{"formula": "Al(CH3)I2 adsorbed on Al/Cu-terminated θ-CuAl2(101)", "xc": "rev-vdW-DF2", "remark": "some starts fell apart, so it may be short-lived", "ΔE_ZPE,ads [eV]": 0.01, "q_Bader(ads) [e]": -0.17, "adsorption-induced work function change at a coverage of one adsorbate per 1.41 nm² [eV]": 0.04, "highest harmonic vibrational frequency of the adsorbate [cm-1]": 3015}
{"formula": "SiH3I adsorbed on Si-terminated Mo5Si3(110)", "xc": "rev-vdW-DF2", "remark": "some starts fell apart, so it may be short-lived", "ΔE_ZPE,ads [eV]": -0.02, "q_Bader(ads) [e]": -0.40, "adsorption-induced work function change at a coverage of one adsorbate per 1.01 nm² [eV]": 0.05, "highest harmonic vibrational frequency of the adsorbate [cm-1]": 2135}